Q: What does ωB97X-V give for the transition state of the gas-phase silylation Mo(N(CH3)2)4 + SiH4 → Mo(N(CH3)2)3(SiH3) + HN(CH3)2 (on the singlet potential energy surface)?
A: The Mo···N separation in the bond undergoing cleavage is 2.07 angstrom, the bond order (Mayer) of the Mo–N bond undergoing cleavage is 0.58, the H···Si separation in the bond undergoing cleavage is 1.81 angstrom, the bond order (Mayer) of the H–Si bond undergoing cleavage is 0.52, the distance between the Mo and Si atoms of the bond being made is 3.04 angstrom and the Mayer bond order of the incipient Mo···Si bond is 0.41.